Computed values

formula, symmetry, functional, hole effective mass (harmonic mean over directions) [m₀]
InAl2S3, "C2/m, monoclinic", r²SCAN+D4, 1.293